Compound; System; Functional; Remark; Shortest C-Ta bond length between adsorbate and surface [Å]
distorted cubic TaN(100), bare, with adsorbed CH3; not dissociated, surface concentration 0.65E14 cm-2; RPBE; "the thin slab distorts; the surface is metastable, as it has a lower form"; 2.24